DFT results

| crystal | symmetry | system | method | remark | result | measured |
|---|---|---|---|---|---|---|
| NbFe3Ga2 intermetallic | P-3m1, No. 164 | - | DFT-r2SCAN | doubtful; without LO-TO splitting | highest optical phonon frequency at Γ 266 cm^-1 | - |
| ZrHf2Se4Te2 | Cm, No. 8 | ultrathin sheet, thickness 1 layer | HSE06+D3 | - | calculated direct band gap 0.789 eV | - |
| ferrous fluoride (FeF2) | C2/m, No. 12 | - | HSE03 | not the ground state | net spin moment 1.33 μ_B/atom | FeF2 (amorphous): saturation moment per atom = 1.3 μB (film, approximate; saturated at high field, below 21 K, magnetization) |
| Ga2In2PSb3 | R-3m, No. 166 | neutral native In interstitial, 32-atom cell, μ_i = μ_i(pure element) | DFT-PBEsol | doubtful | defect formation enthalpy ΔH_f 0.81 eV | - |
| A-type Y2O3 | P-3m1 | Er substituting for Y, 1 in 12 | BEEF-vdW | - | calculated HOMO-LUMO energy gap ΔE_HL 1.082 eV | - |
| titanium orthosilicate (TiSiO4) | - | slab model of the (010) surface, film thickness ~9 Å, plane indexed on the ordered lattice | DFT-r2SCAN | - | valence band maximum below the vacuum level 8.06 eV | - |
| L12 Ru3Nb | Pm-3m, No. 221 | La atom occupying a Nb lattice site, site fraction 1/8 | DFT-HSE06 | doubtful | substitution energy E_sub 2.40 eV | - |
| Mg3Y3CuSi2 | P-62m | La substituting for Y, 1 in 9 | DFT-PBEsol | - | substitution energy E_sub 0.35 eV | - |
| SrLa2O4 (strontium lanthanum oxide) | Fd-3m, No. 227 | Ba atom occupying a La lattice site, site fraction 1/8 | vdW-DF2 | doubtful: it includes the strain energy of another functional's geometry | substitution energy E_sub 3.96 eV | - |
| SrY2S3 (strontium yttrium sulfide) | P-3m1, No. 164 | (11-20) face, 7.9 Å slab | SevenNet-l3i5 (machine-learned potential) | - | E_surf 0.82 J/m^2 | - |
| Sr2MnBiO6 (strontium manganese bismuth oxide) | C2/m, No. 12 | - | DFT-HSE06 | - | net spin moment 0.36 μ_B/atom | - |
| Ti3C2O | C2/m | - | DFT-r2SCAN | - | lattice constant a 5.278 Å; b-axis length 9.124 Å; unit-cell edge length c 5.296 Å | - |
| BaCa3Se4 | P4/mmm | (110) surface, 12.2 Å film | DFT-HSE06 | - | E_surf 0.27 J/m^2 | - |
| Sr2Ir intermetallic | Fm-3m, No. 225 | - | rev-vdW-DF2 | - | N(E) within ~0.2 eV of E_F 0.887 states/eV per atom; Fermi-surface average of v_F 3.614 10⁵ m/s | - |
| Pd3AuSn2Sb6 (palladium gold tin antimonide) | R-3, No. 148 | neutral Sb antisite on the Sn site, 24-atom supercell | DFT-r2SCAN | - | N(E) within ~0.4 eV of E_F 0.389 states/eV per atom | - |
| NiPd7B4 (nickel palladium boride) | Cm, No. 8 | - | DFT-PBEsol | - | formation energy per atom -0.25 eV per atom | - |